[PBEsol] Al3GaN5Y in Imm2, #44, (100) plane strained biaxially by +0.5%: volume = 12.0 Å³ per atom